Computed values

1. orthorhombic FeRh₂H (Immm): r²SCAN heat of formation 0.0 eV/atom